First-principles data

r²SCAN run on Mg₅AuZn₂ (space group I4/mcm, No. 140) finished: DOS(EF) (with SOC) = 0.24 per eV per atom